Computed values

Task: estimate the HSE06 result for a neutral Te-on-Zn antisite in BeZnTe2 (space group P3m1) (36-atom cell).
Answer: mean outward shift of the defect site's first shell of neighbours 0.245 Å and largest shift of a host atom 0.430 Å

Task: estimate the PBEsol result for a (010) slab of Ag-Cu-In compound Ag$_{4}$CuIn (space group Amm2) (5.9 Å slab).
Answer: surface energy 0.9 J/m²

Q: What does MS1 give for tetragonal VIr?
A: The density of states within about 0.4 eV of the Fermi level is 0.984 states/eV per atom.

Task: estimate the PBEsol result for a (10$\bar{1}$0) surface slab of Fe-Sn compound Fe$_{3}$Sn (around 9 Å in thickness).
Answer: net magnetic moment 1.7 μB per atom

Task: estimate the r2SCAN result for Y$_{In}^{0}$ (site 1 of 3) in Y$_{3}$In$_{3}$Ga$_{2}$N$_{8}$ (yttrium indium gallium nitride) (space group Pm) (32-atom supercell, elemental reference states).
Answer: formation energy -3.1 eV

Task: estimate the optB88-vdW result for Ga$_{13}$Pb$_{2}$As$_{12}$Sb$_{3}$ (space group Cm) (two widely spaced dopants).
Answer: net spin moment of the cell 0.000 μB and largest spin moment on one atom 0.000 μB

Q: What does HSE06 give for the Mg-Ir-Zn compound Mg$_{3}$IrZn$_{8}$ (space group Cm)?
A: The density of states within about 0.4 eV of the Fermi level is 0.180 states/eV per atom.

Task: estimate the r2SCAN result for a (100) slab of NbVN$_{2}$ (niobium vanadium nitride) (space group Imm2) (5.7 Å slab) (remark: doubtful).
Answer: largest spin moment on one atom 1.553 μB